Calculated properties

Task: estimate the RPBE result for the trigonal ZnSnN$_{2}$(11$\bar{2}$0) surface (P3m1) (d$_{slab}$ = 3.4 Å) (remark: doubtful: it includes the strain energy of another functional's geometry).
Answer: E$_{surf}$ 0.99 J/m^2

Q: What does SevenNet-l3i5 (machine-learned potential) give for cubic BaSnO$_{3}$ (Pm$\bar{3}$m)?
A: The formation enthalpy is -2.18 eV/atom.

Task: estimate the LDA result for the monoclinic PbSO$_{3}$(010) surface (P2$_{1}$/m) (d$_{slab}$ = 8.1 Å) (remark: doubtful: it includes the strain energy of another functional's geometry).
Answer: E$_{surf}$ 0.72 J/m^2

Q: What does r2SCAN give for monoclinic TaNbAl$_{6}$ (C2/m)?
A: The electronic DOS in a window of about ±0.4 eV centered on the Fermi energy is 0.137 states/eV per atom.

Q: What does r2SCAN give for Na4ZrSnSe6 (P1) (remark: doubtful: it includes the strain energy of another functional's geometry)?
A: The formation enthalpy is -1.19 eV/atom.

Task: estimate the PBEsol+D3 result for rhombohedral BiSbTe$_{3}$ (R3m) (remark: doubtful: it includes the strain energy of another functional's geometry).
Answer: formation enthalpy -0.16 eV/atom

Q: What does optB88-vdW give for an ultrathin sheet of rhombohedral ScSbSe$_{2}$Te (R3m) (layer number N = 1)?
A: The formation enthalpy is -0.83 eV/atom.

Task: estimate the r2SCAN result for neutral antisite magnesium on the zinc sublattice in cubic MgZn$_{3}$O$_{4}$ (Pm$\bar{3}$m) (vs. pure elements, 32 atoms/cell) (remark: doubtful: it includes the strain energy of another functional's geometry).
Answer: formation enthalpy -2.85 eV